First-principles data

Calculations on the band of the C-C stretch of CH3 bonded to C (mixed with the skeletal bend at SiH2 bonded to N and O; bend of OH bonded to Ga and In; the 4th highest in wavenumber of 4 such; one mode per cell) at the reacting site before the step O-SiH2(NHtBu)* + H2O → O-SiH2(OH)* + tBuNH2 (earlier: SiH2(NHtBu)2 binds at O-H and loses NHtBu as tBuNH2) on amorphous InGaZnO₄ with a surface OH density of 6.9 nm⁻² (cell area 1.2 nm²) with rev-vdW-DF2 (remark: not checked against measurements; one small patch, and a learned potential made the glass) yield an integrated IR absorption intensity per cell, polarised along the surface normal of 14 km/mol.

Calculations on the band of the bend of SH bonded to Ge (mixed with the rock of CH3 bonded to Si; one mode per cell) at the reacting site after the step S-H* + SiMe3(NMe2) → S-SiMe3* + HNMe2 on Ge(100)-(2×1):H,SH (one of each per dimer, SH at the same end of every dimer in a row) (cell area 1.3 nm²) with r2SCAN+rVV10 (remark: not checked against measurements; the product may have lower forms) yield an integrated IR absorption intensity per cell, polarised along the surface normal of 0.1 km/mol.

Calculations on the band of the O-H stretch of hydrogen-bonded OH bonded to Si (one mode per cell) at the reacting site after the step O-SiMe3* + AlCl3 → O-AlCl2* + SiMe3Cl (earlier: SiMe3(NMe2) binds at O-H and loses NMe2 as HNMe2) on α-cristobalite SiO₂(101) with a single-silanol density of 4.9 nm⁻² (cell area 1.6 nm²) with PBEsol (remark: not checked against measurements; the product may have lower forms) yield an integrated IR absorption intensity per cell, polarised along the surface normal of 300 km/mol.

With r2SCAN+rVV10, we obtain for the band of the skeletal bend at N bonded to two C and two Ir (mixed with the rock of CH3 bonded to N; the higher in wavenumber of 2 such; one mode per cell) at the reacting site after the step SiMe3* → SiMe2* + Me* (earlier: SiMe3(NMe2) dissociates at its bond to NMe2) on clean Ir(111) surface (cell area 1.0 nm²) (remark: not checked against measurements; the product may have lower forms) an integrated IR absorption intensity per cell, polarised along the surface normal of 0.0 km/mol.

With rev-vdW-DF2, we obtain for the band of the rock of CH3 bonded to C (mixed with the C-C stretch of CH bonded to two C and Pt; the lower in wavenumber of 2 such; one mode per cell) at the reacting site after the step Pt(MeCp)Me3 → Pt(MeCp)Me2* + Me* on Ru(0001) surface with a (2×2) overlayer of O in hcp hollows at 0.25 ML coverage (cell area 1.0 nm²) (remark: not checked against measurements; the product may have lower forms) an integrated IR absorption intensity per cell, polarised along the surface normal of 0.0 km/mol.

With r2SCAN+rVV10, we obtain for the band of the Al-O stretch of OH bonded to two Al and Mo (mixed with the bend of OH bonded to two Al and Mo; antisymmetric Mo-O stretch of O bonded to two Al and Mo; one mode per cell) at the reacting site before the step O-H* + (O)2MoF4* → (O)3MoF3* + HF (earlier: MoF6 binds at O-H and loses F as HF, then the grafted group loses F as HF to another O-H) on hydroxylated α-Al₂O₃(0001) with a bridging OH density of 15.3 nm⁻² (cell area 1.4 nm²) (remark: not checked against measurements; less sure, as it couples to atoms that were held) an integrated IR absorption intensity per cell, polarised along the surface normal of 10 km/mol.

Calculations on the band of the N-C stretch of CH3 bonded to N (one mode per cell) at the reacting site after the step NMe2* → NMe* + CH3* (earlier: NMe2 is adsorbed alone) on clean Mo(110) surface (cell area 1.1 nm²) with rev-vdW-DF2 (remark: not checked against measurements; the product may have lower forms) yield an integrated IR absorption intensity per cell, polarised along the surface normal of 13 km/mol.

With PBEsol, we obtain for the band of the antisymmetric Si-N stretch of NH bonded to two Si (one mode per cell) at the reacting site before the step N-H* + Hf(NEtMe)4 → N-Hf(NEtMe)3* + HNEtMe on NH₂/NH-terminated β-Si₃N₄(0001) (6.0 NH₂ nm⁻², 6.0 NH nm⁻²) (cell area 1.5 nm²) (remark: not checked against measurements; less sure, as it couples to atoms that were held) an integrated IR absorption intensity per cell, polarised along the surface normal of 2.9 km/mol.

Calculations on the band of the N-H stretch of weakly hydrogen-bonded NH bonded to three Ti (4 modes per cell) at the reacting site after the step N-H* + MoO2Cl2 → N-MoO2Cl* + HCl on TiN(111) with a full layer of NH in place of the next N layer (cell area 0.9 nm²) with PBEsol (remark: not checked against measurements; an idealized termination; the product may have lower forms) yield an integrated IR absorption intensity per cell, polarised along the surface normal of 61 km/mol.

With r2SCAN+rVV10, we obtain for the band of the rock of SiH3 bonded to Si (2 modes per cell) at the reacting site after the step Si2H6(g) → SiH3* + SiH3* (at the two atoms of one dimer (bare Si and bare C)) on otherwise H-covered Si(001)-2×1 (2.4 nm² cell) (remark: not checked against measurements; the product may have lower forms) an integrated IR absorption intensity per cell, polarised along the surface normal of 0.0 km/mol.

With rev-vdW-DF2, we obtain for the band of the wag of NH2 bonded to Al (one mode per cell) at the reacting site after the step N-H* + Hf(NMe2)4 → N-Hf(NMe2)3* + HNMe2 on NH₂/H-terminated AlN(101̄0) (one NH₂ on each surface Al, one H on each surface N) (cell area 0.9 nm²) (remark: not checked against measurements; the product may have lower forms; less sure, as it couples to atoms that were held) an integrated IR absorption intensity per cell, polarised along the surface normal of 1.4 km/mol.

With PBEsol, we obtain for the band of the Ge-H stretch of GeH bonded to three Si (one mode per cell) at the reacting site before the step O-H* + HfCl4 → O-HfCl3* + HCl on Si₀.₅Ge₀.₅(100) with OH at each dimer's Si site and H at its Ge site, arranged on alternate sides of the dimer row (cell area 1.2 nm²) (remark: not checked against measurements; one random arrangement of the alloy; rough, from few k-points) a sum of the two in-plane components of the infrared intensity per cell of 65 km/mol.